DFT results

* clean (0001) surface of ruthenium, surface Ru atom (bonded to 9 Ru, and to O and C of the adsorbate; level with the adsorbate-free surface's top heavy atom; one of 2 alike) beside intact adsorbed Co(CO)3(NO), surface coverage 0.99 nm⁻²: PBEsol ΔSCF on r2SCAN+rVV10 geometries (remark: its lab check passed, but had no case like this; partly dissociated, with a bond stretched by over 18%) Ru 3d5/2 core-level binding energy (CLBE, Fermi-level reference, aligned to one measured peak) 279.83 eV, Ru 3d5/2 BE shift from the substrate signal -0.17 eV